First-principles data

When a Ga atom (with a share of the trapped electrons; neighbours O at 1.86, 1.89 and 1.97 Å; nearest metal In at 2.77 Å; 1.41 Å from the defect) at an O vacancy holding one H (charge -1; as H on metal; the missing O was bonded to 1 In and 2 Ga; nearest metals Ga at 1.4 Å, In at 1.9 Å, Ga at 2.1 Å, In at 3.4 Å and Ga at 3.5 Å) in a-InGaZnO (In:Ga:Zn = 1:4:1) is calculated with LAK ΔSCF on r2SCAN geometries (remark: not checked against measurements; a learned potential made the glass; metals trap two of the electrons, and in HSE06 such forms are almost never as stable as charge +1; without the cell's charged background, about 0.2 eV higher per unit of positive charge), the Ga 2p core-level shift (CLS) from the mean Ga binding energy in the pristine film is -0.86 eV.